## Heusler Pd2HfAl (space group Fm-3m), (111) surface
r²SCAN results
surface energy: 1.7 J/m2

## NaLiO (space group P6₃/mmc), (0001) surface plane
r²SCAN results
remark: may be polar
surface energy: 1.5 J/m2

## V₂W (space group Fmmm), (010) surface plane
r²SCAN results
surface energy: 3.0 J/m2

## Zr₃ON (space group R3̄), (101̄1) surface plane
r²SCAN results
surface energy: 1.9 J/m2